Calculated properties

## clean (110) facet of W, reaction AlMe3 → AlMe2* + Me* (AlMe3 = trimethylaluminium), 10 Pa gas pressure, 1.13 nm² cell
transition-state theory on optB88-vdW//r2SCAN+rVV10 results
remark: r2SCAN+rVV10 missed its lab check on sticking probabilities; an upper limit; no saddle was found
log10 of the reactive sticking probability at 250 °C: 0.0

## clean TiN(100), reaction Mo(PhEt)2 → C16H19Mo* + H* (by C-H scission, on the surface's metal atoms; Mo(PhEt)2 = bis(ethylbenzene)molybdenum) at a full inhibitor layer of 3-hexyne (bound by hexyne → C6H9* + ½ H2; 2.8 per nm²), less one molecule per cell,, 10 Pa gas pressure, 1.78 nm² cell
transition-state theory on rev-vdW-DF2//r2SCAN+rVV10 results
remark: not checked against measurements; a structure isn't fully relaxed; an unconfirmed saddle; with estimated vibrations
log10 of the reactive sticking probability at 250 °C: -11.5

## protonolysis channel of the gas-phase TaCl5 + CH3CH(CH3)OH reaction leading to Ta(CH3CH(CH3)O)Cl4 + HCl
transition-state theory with Eckart tunneling on ωB97M-V//ωB97X-D3(BJ) results
remark: this method missed its lab check on rates; overstated, as the saddle lies below the reactants
log10 P_rxn (per collision, T = 100 °C, high-pressure limit): -3.4
log10 P_rxn (per collision, T = 200 °C, high-pressure limit): -3.9
log10 P_rxn (per collision, T = 300 °C, high-pressure limit): -4.3
log10 P_rxn (per collision, T = 400 °C, high-pressure limit): -4.5

## clean (110) facet of Mo, reaction MoOF4 → MoOF3* + F* at a full inhibitor layer of (dimethylamino)trimethylsilane (bound by SiMe3(NMe2) → SiC5H14N* + ½ H2; 2.0 per nm²), less one molecule per cell,, 10 Pa gas pressure, 1.54 nm² cell
transition-state theory on optB88-vdW//r2SCAN+rVV10 results
remark: not checked against measurements; an upper limit; with estimated vibrations
log10 of the reactive sticking probability at 400 °C: 0.0